Simulation summary

Formula  System  Method  Remark  Log10 of the uptake rate on TiN(100) over that on Si3N4 (150 °C)  Log10 of the uptake rate on TiN(100) over that on Si3N4 (250 °C)
adsorbate-free TiN(100) versus a-Si3N4 with coverages of 4.3 NH2 nm⁻² and 4.3 NH nm⁻²  initial uptake of RuO4 after the inhibitor ethanethiol (100 Pa; a full layer wherever it stays), gas-phase precursor at a pressure of 10 Pa  transition-state theory on rev-vdW-DF2//r²SCAN+rVV10 (no better than guessing on published processes)  this method missed its lab check on sticking probabilities; first steps on ideal surfaces, not a film's selectivity; one patch of a glass that a learned potential made; the slab has a lower form; this approach missed its lab check on selectivity; uptake on TiN(100) is rough  9.5  9.0